* SeO₂⁻ formation by gas-phase elimination of atomic O from SeO₃⁻: ωB97M-V//ωB97X-D3(BJ) (remark: not checked against measurements) D(0 K) 3.35 eV
* InGaZnO₄ (amorphous), Zn atom (neighbours O at 1.91, 1.93 and 1.95 Å; nearest metal In at 2.92 Å; 2.03 Å from the defect) at an O vacancy (charge +1; the missing O was bonded to 1 In and 3 Zn; nearest metals Zn at 2.0 Å, In at 2.1 Å, Zn at 2.2 Å, Zn at 2.5 Å and Zn at 3.4 Å): LAK on r²SCAN geometries (remark: not checked against measurements; a learned potential made the glass; it may ionize in a larger cell; the isotropic part lacks core polarization; this form is never the stable one in HSE06) A_iso(⁶⁷Zn) 41.6 MHz, principal ⁶⁷Zn hyperfine coupling constant of smallest magnitude 38.0 MHz, principal value of A(⁶⁷Zn) with the second-largest magnitude 40.1 MHz, largest-magnitude ⁶⁷Zn A-tensor principal component 46.6 MHz
* Si(100)-(2×1), with one H on each dimer atom, cell's unreacted Si-H bonds (6, held in place) around the step Si-H* + MoO2Cl2 → Si-MoO2Cl* + HCl, 1.2 nm² cell: PBEsol Born charges (remark: not checked against measurements; the product may have lower forms; rough, from few k-points) ΣI_IR of their stretches (after the step, E ∥ surface normal) 34 km/mol
* bixbyite In2O3 [Ia-3], Cr on In's site, on the In site with 6 O neighbours at a mean 2.19 Å, net spin 1 μB at charge +2 and 2 μB at charge +1: DD-r²SCAN ΔQ (+2/+1) 2.83 amu^½ Å, max. atomic displacement, +2/+1 0.25 Å